Formula	Symmetry	Case	Theory	Median phonon MFP for thermal transport [nm]	v_median of heat-carrying phonons [km s⁻¹]	Thermal-conductivity-weighted median phonon lifetime [ps]
monoclinic YPaSe4	C2/m, no. 12	for T = 300 K	r2SCAN+rVV10	61	2.1	26
orthorhombic SnGeO4	Cmmm, no. 65	for T = 600 K	DFT-r2SCAN	25	4.3	5.4
monoclinic Mg4NiO5	C2/m, no. 12	for T = 600 K	r2SCAN+U	23	5.1	4.4
orthorhombic BaSrMgSbP	Cmc21, no. 36	for T = 600 K	r2SCAN+rVV10	15	2.0	7.9
inverse Heusler Fe2CoGe	-	for T = 300 K	DFT-r2SCAN	15	2.7	5.2
Sr3Cr2O6	I4/mmm	at 600 K	r2SCAN+U	7.9	3.2	2.2
orthorhombic La3BS6	Cmc21, no. 36	for T = 600 K	DFT-r2SCAN	26	2.2	8.6
triclinic FeS2O6	P-1, no. 2	for T = 300 K	r2SCAN+U	21	2.5	6.7
monoclinic BaCa(CO3)2	P21/m, no. 11	for T = 300 K	DFT-r2SCAN	8.5	2.3	4.1
rhombohedral NaInS2	R-3m, no. 166	for T = 300 K	DFT-r2SCAN	12	2.5	4.7
orthorhombic Sr2ZnS3	Pnma, no. 62	for T = 300 K	DFT-r2SCAN	20	2.4	7.4
hexagonal CaPd3In2	P63/mmc, no. 194	for T = 300 K	DFT-r2SCAN	14	1.8	7.3
Sr2TmTaO6	P21/c	at 600 K	DFT-r2SCAN	8.5	2.7	3.2
cubic Cu3VSe4	P-43m, no. 215	for T = 300 K	DFT-r2SCAN	110	1.8	56
orthorhombic SrDy2S4	Pnma, no. 62	for T = 600 K	DFT-r2SCAN	16	2.2	5.2
monoclinic Bi2IrO6	Pc, no. 7	for T = 300 K	DFT-r2SCAN	3.4	1.9	2.9
orthorhombic inverse perovskite Sr3SiO	-	for T = 600 K	r2SCAN+rVV10	3.1	2.1	1.8
h-YInO3	-	for T = 600 K	DFT-r2SCAN	46	3.1	11
CuAl3As2Se2	P-4m2	at 600 K	DFT-r2SCAN	40	2.5	15
YBiO4	P21/c	at 600 K	DFT-r2SCAN	8.4	2.6	2.8
monoclinic CeEr3S6	P21/m, no. 11	for T = 300 K	DFT-r2SCAN	39	2.2	18
monoclinic Sr2ZnBiAs	P21/m, no. 11	for T = 300 K	r2SCAN+rVV10	21	1.6	13
orthorhombic Ba3HfF10	Cmcm, no. 63	for T = 300 K	DFT-r2SCAN	2.9	1.9	1.8
monoclinic Y2TiVO6	P21/c, no. 14	for T = 300 K	r2SCAN+U	56	3.7	10